Calculated properties

formula & space group & system & method & result \\
\hline
BaCr2O4 & Pmmn & face: (0 1 0) & r2SCAN & surface energy of the most stable (010) termination 0.97 J m-2 \\
La4GeTe3 & No. 65 & face: (0 1 0) & r2SCAN+rVV10 & surface energy of the most stable (010) termination 0.53 J m-2; work function Φ of the (010) surface (lowest-energy termination) 2.84 eV \\
Zr3AlN & Cmcm & face: (0 1 0) & r2SCAN & surface energy of the most stable (010) termination 2.03 J m-2; work function Φ of the (010) surface (lowest-energy termination) 3.85 eV \\
NaPt3Si2 & No. 44 & face: (0 1 0) & r2SCAN & surface energy of the most stable (010) termination 0.75 J m-2 \\
Hf3BN2 & No. 63 & face: (0 1 0) & r2SCAN & surface energy of the most stable (010) termination 1.44 J m-2; work function Φ of the (010) surface (lowest-energy termination) 1.83 eV \\
YMn2GeC & No. 63 & face: (0 1 0) & r2SCAN & surface energy of the most stable (010) termination 1.73 J m-2 \\